interstitial H in amorphous In2O3 (in cells of 150 atoms), 150-atom sample no. 3 by HSE06 + transition-state theory with r²SCAN prefactors (remark: a learned potential made the glass; the activation energy is too high, to judge by measurements on In-Ga-Zn oxides) -> log10 of the defect's diffusivity in cm²/s (charge +1, at 100 °C) -17.5, log10 of the defect's diffusivity in cm²/s (charge +1, at 200 °C) -14.4, log10 of the defect's diffusivity in cm²/s (charge +1, at 300 °C) -12.3, log10 of the defect's diffusivity in cm²/s (charge +1, at 400 °C) -10.9
rutile tin dioxide, Sc_Sn defect, M_tot = 1 μ_B at q = 0, M_tot = 0 μ_B at q = -1 by DD-r²SCAN + one-dimensional multiphonon theory with HSE06 coupling (remark: other routes probably dominate; such values missed their lab check badly, and real capture can be far faster) -> direct multiphonon capture cross-section at 300 K (electron capture at charge 0) 5.6e-24 cm²
Ge(111) with a full layer of F, one on each top Ge atom, etch step (*Ge)3GeF + NH3(g) → (*Ge)3Ge(NH2) + HF(g) (NH3 replacing F), 1.25 nm² surface cell by HSE06-D3(BJ)//r²SCAN+rVV10 (remark: not checked against measurements) -> adsorption energy before reaction (negative if bound) -0.75 eV, reaction energy (from the separated reactants to the separated products) 0.11 eV, reaction energy (from the separated reactants to the adsorbed products, before desorption) -0.30 eV, desorption energy of the gaseous product 0.40 eV
rock-salt magnesium oxide, (B_Mg–F_O) defect complex, charge +2, atom: B with 3 O at 1.40 to 1.41 Å and 3 Mg at 2.44 Å, part of the defect by r²SCAN ΔSCF (remark: such values missed their lab check, which had only other elements) -> core-level B 1s binding-energy shift (relative to B on Mg's site at charge +1) 0.31 eV, initial-state part of the B 1s shift (relative to B on Mg's site at charge +1) 0.28 eV, final-state (screening) part of the B 1s shift (relative to B on Mg's site at charge +1) 0.03 eV
bare θ-TaN(0001), Ta termination, ordered monolayer of the phosphonic acid C4H11O3P (R-PO(OH)2 → RPO3H* + ½ H2, R = butyl), 3.84 × 10¹⁴ molecules/cm², 2 per cell by optB88-vdW on rev-vdW-DF2 geometries (remark: this kind of calculation missed its lab check; such changes were mostly too negative; noisy by about 0.05 eV; a head's P has sunk onto the metal, so it's no plain phosphonate; a proton has passed between the heads, so the equation gives their average form) -> change in work function on coating -2.08 eV
SiH2I2 adsorbed on Si-terminated PtSi(011) (b < a < c) precovered with 15.8 Si nm⁻², surface cell area 1.58 nm² by rev-vdW-DF2 (remark: the search may have missed a lower arrangement of the layer) -> I-Si bond length within the adsorbate 2.46 Å, Si-H bond length within the adsorbate 1.49 Å
interstitial Sn in a-Si:H with 10 at.% H, for q = 0, averaged over cells with only the lowest-energy site of each counted by HSE06 on r²SCAN geometries (remark: not checked against measurements; a learned potential made the glass; the glass settled further in some cells) -> solution energy (against a free Sn atom) -2.78 eV
Ir(C2H4)2(acac) adsorbed on Ir(211) precovered with 1.6 acac per nm², 1.82 nm² cell, acac: acetylacetonate by rev-vdW-DF2 (remark: this method missed its lab check on clean surfaces; it may split as it lands; the layer has a lower arrangement that the search missed; the search may have missed a lower arrangement of the layer) -> change in adsorption energy from the clean surface (positive if weaker) 0.88 eV